* V10Mn (space group C2/m), (001) surface plane, 9.7 Å thick: GGA-PBEsol DOS near E_F (about ±0.2 eV) 1.416 states/eV per atom
* TaNi2Al3 (space group P4/mmm): optB88-vdW calculated VBM–CBM gap 0.0 eV